indium monophosphide (InP), Be-for-In substitution adjacent to P on the In site, charge 0, Cs symmetry, local vibrational mode: the highest of 13 found about its light atoms by DFT (r2SCAN) (remark: further local modes may be missing) -> fraction of the mode's kinetic energy localized on the defect's Be atom 0.82, higher of the kinetic energy distribution (KED) fractions for the 2 phosphorus atoms 2.24 Å from the defect's beryllium 0.08, mode KE fraction on one P at 2.24 Å from defect Be (lower of 2 values) 0.08, angle between ⟨110⟩ and the displacement of the defect Be atom 0 deg
ferroelectric orthorhombic hafnium(IV) oxide, C-for-O substitution adjacent to a C-for-O substitution, charge +4, at a 4-fold site of O, C1 symmetry, local vibrational mode: the 3rd highest of 4 by DFT (r2SCAN) -> proportion of the vibrational mode's kinetic energy carried by the other atom of the defect's C pair 0.28, fraction of the mode's kinetic energy on an O atom 1.37 Å from the defect's C (larger fraction of 2 such atoms) 0.28, mode kinetic energy fraction on O at 1.37 Å from the defect C atom (lower value of 2 such neighbors) 0.26, mode kinetic energy fraction on one of the two defect C atoms 0.15
4H-SiC (P63mc), Cl on C's site next to Mg on Si's site, 4H polytype, charge 0, C1 symmetry, local vibrational mode: the only one, mostly of atoms other than the defect's Mg by DFT (r2SCAN) (remark: may lie within the host's longitudinal optical band) -> higher of the kinetic energy distribution (KED) fractions for the 2 carbon atoms 2.02 Å from the defect's magnesium 0.24, mode KE fraction on one C at 2.02 Å from defect Mg (lower of 2 values) 0.23
α-quartz germanium(IV) oxide (P3121, #152), N-for-O substitution adjacent to a H interstitial, charge 0, C1 symmetry, local vibrational mode: the 2nd highest of 3, a bend or wag of H across its bond to N by DFT (r2SCAN) -> fraction of the mode's kinetic energy localized on the defect's H atom 0.84, fraction of the mode's kinetic energy localized on the defect's N atom 0.15, inclination to the c axis of the motion of the hydrogen atom in the defect 54 deg
wurtzite ZnO (P63mc), Ag on Zn's site next to interstitial Li, charge +1, Cs symmetry, local vibrational mode: the 5th highest of 5, mostly of atoms other than the defect's Li, in a phonon gap by DFT (r2SCAN) -> fraction of the mode's kinetic energy on an O atom 1.84 Å from the defect's Li (larger fraction of 2 such atoms) 0.33, mode kinetic energy fraction on O at 1.84 Å from the defect Li atom (lower value of 2 such neighbors) 0.31, fraction of the mode's kinetic energy on a Zn atom 2.44 Å from the defect's Li atom 0.06, fraction of the mode's kinetic energy on a Zn atom 2.43 Å from the defect's Li atom 0.06, higher of the kinetic energy distribution (KED) fractions for the 2 zinc atoms 2.46 Å from the defect's lithium 0.06, mode KE fraction on one Zn at 2.46 Å from defect Li (lower of 2 values) 0.05
gallium mononitride (GaN), F-for-N substitution adjacent to a P-for-N substitution, charge +2, Cs symmetry, local vibrational mode: the highest of 4, in a phonon gap by DFT (r2SCAN) -> fractional contribution to the mode kinetic energy from a N atom in the neighbourhood of the defect 0.34, fraction of the mode's kinetic energy localized on the defect's P atom 0.28, fraction of the mode's kinetic energy on a Ga atom 2.18 Å from the defect's P atom 0.07, fraction of the mode's kinetic energy on a Ga atom 2.20 Å from the defect's P atom 0.03, inclination to the c axis of the motion of the phosphorus atom in the defect 35 deg
magnesium monoxide (MgO), B-for-Mg substitution adjacent to a N-for-O substitution, charge -2, C4v symmetry, local vibrational mode: the only one, mainly a stretch of B-N by DFT (r2SCAN) -> fraction of the mode's kinetic energy localized on the defect's N atom 0.52, fraction of the mode's kinetic energy localized on the defect's B atom 0.47, angle between ⟨100⟩ and the displacement of the defect N atom 0 deg
bixbyite yttrium sesquioxide, Ge-for-Y substitution adjacent to a Si-for-Y substitution, charge +2, C1 symmetry, local vibrational mode: the 4th highest of 4 found about its light atoms by DFT (r2SCAN) -> proportion of the vibrational mode's kinetic energy carried by an O neighbour 1.69 Å away from the Si of the defect (greatest share of 3 such neighbours) 0.32, KE(O)/KE(mode) for O at 1.69 Å from defect Si (2nd highest ratio of 3 such atoms) 0.31, fraction of the mode's kinetic energy localized on the defect's Si atom 0.13, fractional contribution to the mode's kinetic energy from the 3rd largest contributor of 3 oxygen atoms 1.69 Å from the defect's silicon 0.08, modal KE fraction (O neighbour, 1.66 Å from defect Si) 0.07, fractional contribution to the mode kinetic energy from an O atom in the neighbourhood of the defect 0.03
monoclinic zirconium(IV) oxide (P21/c, #14), N-for-O substitution adjacent to a Sc-for-Zr substitution, charge +4, at a 3-fold site of O, C1 symmetry, local vibrational mode: the highest of 2 by DFT (r2SCAN) (remark: the structure may be metastable in r2SCAN) -> fraction of the mode's kinetic energy localized on the defect's N atom 0.69, fraction of the mode's kinetic energy on an O atom 1.40 Å from the defect's N (larger fraction of 2 such atoms) 0.16, mode kinetic energy fraction on O at 1.40 Å from the defect N atom (lower value of 2 such neighbors) 0.12, modal KE fraction (O neighbour, 1.50 Å from defect N) 0.03
ordered Hf0.5Zr0.5O2 (Pc, #7), Ta-for-Hf substitution adjacent to a H interstitial, polar orthorhombic phase, Hf and Zr in alternate (001) planes, charge -1, C1 symmetry, local vibrational mode: the 2nd highest of 3 by DFT (r2SCAN) -> fraction of the mode's kinetic energy localized on the defect's H atom 0.97
2H-moly disulfide, N-for-S substitution adjacent to a W-for-Mo substitution, 2H polytype, at the measured lattice, charge 0, Cs symmetry, local vibrational mode: the highest of 3 by DFT (r2SCAN) -> fraction of the mode's kinetic energy localized on the defect's N atom 0.91, fraction of the mode's kinetic energy on a W atom 1.99 Å from the defect's N atom 0.02, inclination to the c axis of the motion of the nitrogen atom in the defect 31 deg
A-type lanthanum sesquioxide, Al-for-La substitution, charge +1, C1 but nearly Cs symmetry, local vibrational mode: the highest of 4 by DFT (r2SCAN) -> fraction of the mode's kinetic energy localized on the defect's Al atom 0.40, proportion of the vibrational mode's kinetic energy carried by an O neighbour 1.80 Å away from the Al of the defect (greatest share of 3 such neighbours) 0.25, KE(O)/KE(mode) for O at 1.80 Å from defect Al (2nd highest ratio of 3 such atoms) 0.17, fractional contribution to the mode's kinetic energy from the 3rd largest contributor of 3 oxygen atoms 1.80 Å from the defect's aluminum 0.12, inclination to the c axis of the motion of the aluminum atom in the defect 86 deg
cubic diamond (carbon), Ge at a substitutional site adjacent to O at a substitutional site, charge -1, C1 symmetry, local vibrational mode: the only one, mainly a stretch of C-O by DFT (r2SCAN) -> fraction of the mode's kinetic energy on a C atom 1.30 Å from the defect's O atom 0.52, fraction of the mode's kinetic energy localized on the defect's O atom 0.38, angle between ⟨111⟩ and the displacement of the defect O atom 3 deg
2H-tungsten(IV) selenide (P63/mmc, #194), Cl-for-Se substitution adjacent to a N-for-Se substitution, 2H polytype, at the measured lattice, charge 0, C3v symmetry, local vibrational mode: the 3rd highest of 3, mostly of atoms other than the defect's N and Cl, in a phonon gap by DFT (r2SCAN) -> higher of the kinetic energy distribution (KED) fractions for the 2 tungsten atoms 1.99 Å from the defect's nitrogen 0.22, mode KE fraction on one W at 1.99 Å from defect N (lower of 2 values) 0.21, fraction of the mode's kinetic energy on a W atom 2.00 Å from the defect's N atom 0.20, fraction of the mode's kinetic energy localized on the defect's N atom 0.02
gallium monoarsenide (GaAs), vacant As site adjacent to a H interstitial, charge 0, Cs symmetry, local vibrational mode: the highest of 3, mainly a stretch of Ga-H by DFT (r2SCAN) (remark: the cell may be too small) -> fraction of the mode's kinetic energy localized on the defect's H atom 0.99, angle between ⟨111⟩ and the displacement of the defect H atom 7 deg
rhombohedral perovskite lanthanum aluminium oxide, Hf-for-Al substitution adjacent to a H interstitial, charge +1, C1 symmetry, local vibrational mode: the highest of 4, an asymmetric La-H-La stretch by DFT (r2SCAN) (remark: may depend on the cell's size and k-points) -> fraction of the mode's kinetic energy localized on the defect's H atom 0.97, inclination to the c axis of the motion of the hydrogen atom in the defect 72 deg
zinc telluride (ZnTe), H interstitial, charge +1, C3v symmetry, local vibrational mode: the 2nd highest of 2, a bend or wag of H across its bonds to Te and Zn, 2-fold degenerate by DFT (r2SCAN) (remark: less sure, as it changed much with one k-point) -> fraction of the mode's kinetic energy localized on the defect's H atom 0.92
h-BN (P63/mmc), O on N's site next to interstitial H, at the measured lattice, charge 0, Cs symmetry, local vibrational mode: the only one, mainly a stretch of B-H by DFT (r2SCAN) -> fraction of the mode's kinetic energy localized on the defect's H atom 0.93, fraction of the mode's kinetic energy on a B atom 1.19 Å from the defect's H atom 0.07, inclination to the c axis of the motion of the hydrogen atom in the defect 17 deg
HfSiO4 (I41/amd), Al on Si's site next to N on O's site, charge +3, C1 symmetry, local vibrational mode: the only one, mainly a stretch of O-N by DFT (r2SCAN) -> fraction of the mode's kinetic energy localized on the defect's N atom 0.54, modal KE fraction (O neighbour, 1.17 Å from defect N) 0.46, inclination to the c axis of the motion of the nitrogen atom in the defect 35 deg
germanium (Ge), Al at a substitutional site adjacent to C at a substitutional site, at the measured lattice, charge -1, C3v symmetry, local vibrational mode: the 3rd highest of 4, 2-fold degenerate by DFT (r2SCAN) (remark: less sure, as it changed much with one k-point) -> fraction of the mode's kinetic energy localized on the defect's Al atom 0.73, maximum kinetic energy distribution (KED) fraction among the 3 germanium atoms 2.51 Å from the defect's aluminum 0.07, kinetic energy fraction of the mode localized on the 2nd largest contributor of the 3 Ge neighbors at 2.51 Å from the defect Al 0.07, kinetic energy fraction of the mode localised on the 3rd largest contributor of the 3 Ge neighbours at 2.51 Å from the defect Al 0.07